Simulation summary

Cu (Fm-3m), dissolved Ag by r2SCAN (remark: this method missed its lab check on differences between solutes) -> equilibrium activation enthalpy of vacancy-assisted diffusion, with its most stable site as the zero of energy 1.80 eV
sapphire (Al2O3), defect pair of an Al monovacancy and a Si substitutional on Al, charge -1, spin 1/2, about C1 symmetry, nucleus: O with 4 Al at 1.86 to 2.01 Å, 2.5 Å from the atom with the most spin by DD-PBE0 on HSE06 geometries -> ¹⁷O Fermi contact term -16.7 MHz, ¹⁷O dipolar hyperfine coupling T (A∥ = a_iso + 2T) -15.3 MHz, ¹⁷O quadrupolar coupling constant CQ -1.37 MHz, Voronoi spin population of the atom 0.084 electrons
Rh (Fm-3m), free-standing 0.43 nm diameter [100] nanowire, 4 atoms per repeat, 300 K, current along the wire by r2SCAN (remark: not checked against measurements; magnetic here, unlike the bulk, perhaps spuriously) -> ballistic Landauer conductance 3.56 G₀, ballistic electrical conductance divided by cross-section area 1.90 ×10¹⁵ S/m², conductance per unit cross section relative to bulk in the ballistic limit 0.801, ratio of electrical conductivity to that of the bulk for a common constant relaxation time 0.607, percentage of ballistic conductance carried by majority-spin electrons 44 %
InGaZnO4 in a low-density amorphous state at 4.75 g/cm³, O atom (neighbours Ga at 1.81 Å (which has 4 O), Zn at 1.99 Å (4 O), In at 2.04 Å (3 O); 2.85 Å from the defect) at an O vacancy holding one H (charge 0; as H on metal; the missing O was bonded to 2 In and 1 Ga; nearest metals Ga at 1.7 Å, In at 1.9 Å, Ga at 3.3 Å, In at 3.4 Å and Zn at 3.7 Å) by HSE06 on r2SCAN geometries (remark: not checked against measurements; a learned potential made the glass; this form is never the stable one in HSE06) -> ¹⁷O isotropic hyperfine coupling constant -65.8 MHz, principal ¹⁷O HFCC (smallest in magnitude) -50.7 MHz, ¹⁷O HFC tensor principal value of intermediate magnitude -51.4 MHz, principal ¹⁷O hyperfine coupling constant of largest magnitude -95.2 MHz
Hf0.5Zr0.5O2 in the tetragonal P42/nmc structure with Yb replacing 12.5% of the cations, charge-balanced by vacancies on 3.12% of the O sites, stress-free, one quasi-random Hf14Zr14Yb4O62 cell by r2SCAN+rVV10 (remark: not checked against measurements; the tetragonal cell is distorted, and is tetragonal only on average) -> Hill-averaged bulk modulus 203 GPa, isotropic aggregate shear modulus, (GV + GR)/2 79 GPa
diffusion of the interstitial H along the Σ5 (310)[001] symmetric tilt grain boundary in CsCl-type IrAl by r2SCAN (remark: not checked against measurements) -> defect segregation energy with respect to bulk IrAl (negative = bound) -1.61 eV
CeO2 (Fm-3m), fluorite-type structure, in tension along [110], other stresses relaxed by r2SCAN (remark: past the first instability in r2SCAN) -> volume change at 15% tensile strain 6.7 %, volume change at 17.5% tensile strain 8.3 %, volume change at 20% tensile strain 9.9 %, volume change at 22.5% tensile strain 11.6 %, volume change at 25% tensile strain 13.5 %, volume change at 27.5% tensile strain 15.4 %
gaseous GaCp3 by PBE0-D3(BJ) -> permanent dipole moment 0.00 D, highest occupied molecular orbital (HOMO) energy -6.36 eV, theoretical ΔE_HOMO-LUMO 5.57 eV, E_ZPE 655.6 kJ mol⁻¹, standard entropy S° at 298 K 514 J/(mol K), harmonic ν̃ of the most intense IR band 870 cm-1
gas-phase dissociation 1-C6H12 → CH3CH2CHCH2CHCH2 + H, parent molecule: 1-hexene by PBE0-D3(BJ)//ωB97X-D3(BJ) (remark: not checked against measurements) -> 0 K bond dissociation energy 4.04 eV
ZrCl4 on fluorinated β-Ga2O3(010) (2.9 terminal F and 8.7 bridging F per nm²), coverage 0.73 per nm², intact by HSE06-D3//r2SCAN+rVV10 (remark: not checked against measurements; the surface is metastable, as it has a lower form; a bond of the surface opens) -> electronic adsorption energy ΔE_ads, exothermic negative -2.19 eV
amorphous HfO2 (6.7 OH/nm²) after dissociative adsorption of MoF6 to MoF5* and F* (one surface O transferred to Mo in the relaxed product), H2 adsorbed, 1.19 nm² cell by transition-state theory on HSE06-D3(BJ)//r2SCAN+rVV10 (remark: not checked against measurements; one patch of a glass that a learned potential made; the precursor's own reaction is doubtful) -> log10 of the rate coefficient for molecular desorption in s⁻¹ at 450 °C 13.1
unimolecular gas-phase decomposition of Au(C2H4) to Au + C2H4 by ωB97M-V//ωB97X-D3(BJ) (remark: not checked against measurements) -> 0 K bond dissociation energy 0.45 eV
clean (0001) facet of Ru, tricarbonyl(trimethylenemethane)ruthenium adsorbed on a full inhibitor layer of trimethoxy(propyl)silane (bound by Si(nPr)(OMe)3 → SiC6H15O3* + ½ H2; 1.9 per nm²), less one molecule per cell,, 1.57 nm² cell by transition-state theory on r2SCAN+rVV10 (remark: not checked against measurements; with estimated vibrations) -> Arrhenius activation energy of molecular desorption at 250 °C 1.11 eV, log10 of the prefactor of molecular desorption in s⁻¹ at 250 °C 18.2, log10 of the rate coefficient for molecular desorption in s⁻¹ at 150 °C 5.0, log10 of the rate coefficient for molecular desorption in s⁻¹ at 250 °C 7.5, log10 of the rate coefficient for molecular desorption in s⁻¹ at 350 °C 9.2
[As(H3SiO4)(OH)2] in aqueous solution, trigonal pyramidal, singlet, ligand bound by 1 O, protonated at O ×3; ligand, in any protonation state: silicate by B3LYP-D4/C-PCM with 12 explicit outer waters -> mean coordination bond length ⟨As–O_lig⟩ 1.805 Å, mean As–OH bond distance 1.809 Å, count of donated hydrogen bonds to outer-sphere water 5, number of solute–outer water hydrogen bonds with the solute as acceptor 4
wurtzite GaN with 4.17% Sc on the cation sublattice, stress-free, one quasi-random Ga46Sc2N48 cell, single domain by HSE06 (remark: the same calculation in r2SCAN+rVV10 missed its lab check) -> piezoelectric charge coefficient (d33) 3.1 pm/V, piezoelectric charge coefficient (d31) -1.5 pm/V, piezoelectric charge coefficient (d15) -3.0 pm/V, d33,f piezo coefficient of a clamped thin film (c-axis direction) 2.25 pm/V
gaseous BHBr2, name: dibromoborane by binary-encounter-Bethe (BEB) theory on Hartree-Fock orbitals with an ωB97M-V threshold (remark: not checked against measurements) -> total electron ionization cross section at 100 eV 9.17 Å², total electron ionization cross section at 200 eV 6.90 Å², total electron ionization cross section at 500 eV 3.88 Å², total electron ionization cross section at 1000 eV 2.31 Å²
bimolecular gas-phase exchange MoBr4 + Al(CH3)2Cl → MoBr3Cl + Al(CH3)2Br by collision-limit rate theory on PW6B95-D3(BJ)//ωB97X-D3(BJ) (remark: not checked against measurements; no saddle was found, and the real rate may be far lower) -> log10 k∞ at 100 °C (upper limit, k∞ in cm³ molecule⁻¹ s⁻¹) -10.3, log10 k∞ at 200 °C (upper limit, k∞ in cm³ molecule⁻¹ s⁻¹) -10.0, log10 k∞ at 300 °C (upper limit, k∞ in cm³ molecule⁻¹ s⁻¹) -9.9, log10 k∞ at 400 °C (upper limit, k∞ in cm³ molecule⁻¹ s⁻¹) -9.8
O-substituted wurtzite Al0.75Sc0.25N (anion-site fraction 6.25%) with compensating cation vacancies (cation-site fraction 2.08%), (0001) film at +1% biaxial strain, one quasi-random Al35Sc12N45O3 cell by LDA (remark: the same calculation in r2SCAN+rVV10 missed its lab check) -> ε∞ (E ⊥ c) 5.02, εzz^∞ (z ∥ c) 5.22
NH2/NH-terminated amorphous Si3N4 (4.3 NH2/nm², 4.3 NH/nm²), reaction N-H* + RuCpEt(CO)2 → N-RuEt(CO)2* + CpH (RuCpEt(CO)2 = dicarbonyl(cyclopentadienyl)(ethyl)ruthenium) at a full inhibitor layer of acetylacetone (enol) (bound by Hacac + NH2* → C5H7O2* + NH3; 3.4 per nm²), less one molecule per cell,, 1.16 nm² cell by r2SCAN+rVV10 (remark: an unconfirmed saddle; one patch of a glass that a learned potential made; the slab has a lower form) -> partial charge of the reacting N atom at the transition state from Bader analysis -1.58 e, partial charge of the reacting H atom at the transition state from Bader analysis 0.33 e, partial charge of the reacting Ru atom at the transition state from Bader analysis 1.03 e, partial charge of the reacting C atom at the transition state from Bader analysis -0.17 e
a-In-Ga-O (In:Ga = 3:1) containing an H_i defect, 180-atom sample no. 1 by HSE06 (relaxed in HSE06) + transition-state theory with r2SCAN prefactors (remark: a learned potential made the glass; the activation energy is too high, to judge by measurements) -> Ea(D) of the defect (q = +1, 100–400 °C) 1.23 eV, log₁₀(D₀ / cm² s⁻¹) for charge state +1, 100–400 °C -1.3
amorphous 4:2:3 indium-gallium-zinc oxide, Ga atom (bonded to 4 O; 3.12 Å from the defect) at interstitial H (charge -1; as a hydroxyl; nearest metals Zn at 2.6 Å, In at 2.6 Å, In at 2.7 Å, Ga at 2.8 Å and Ga at 3.1 Å) by LAK on r2SCAN geometries (remark: such values missed their lab check; a learned potential made the glass; it may ionize in a larger cell; metals trap two of the electrons, and in HSE06 such forms are almost never as stable as charge +1; the sign means little, as η is near 1) -> NQCC C_Q for Ga-71 -8.4 MHz
SrIn (Fdd2), r2SCAN structure, axes c < a < b by r2SCAN + Boltzmann transport with a constant mean free path (remark: this method missed its lab check; its Fermi surface is small, so slight doping could change this greatly; the bands' parts of the mean Hall coefficient nearly cancel, so unequal scattering could change even its sign; so anisotropic that a polycrystal's value can lie far from the mean) -> apparent Hall density at T = 295 K based on the magnitude of the average RH 0.371 ×10²² cm⁻³, 295 K Hall mobility per nm of MFP 1.05 cm²/Vs
molybdenite (MoS2) (P63/mmc), defect pair of the H interstitial and a F substitutional on S, 2H polytype, at the measured lattice, charge 0, Cs symmetry, local vibrational mode: the 3rd highest of 3, a bend or wag of H across its bonds to Mo and F by HSE06 -> harmonic vibrational wavenumber 693 cm-1
gaseous Al(CH3CH(CH2)CH3)3, 10 Pa in 100 Pa of N2 by unimolecular rate theory on ωB97M(2)//PBE0-D3(BJ) (remark: the same calculation in ωB97M-V missed its lab check on main-group rates) -> log10(k_tot/s⁻¹) for one-step unimolecular decomposition at 100 °C -2.3, log10(k_tot/s⁻¹) for one-step unimolecular decomposition at 200 °C 1.1, log10(k_tot/s⁻¹) for one-step unimolecular decomposition at 300 °C 3.3, log10(k_tot/s⁻¹) for one-step unimolecular decomposition at 400 °C 4.9, T(k_tot = 0.01 s⁻¹) for one-step unimolecular decomposition 110 °C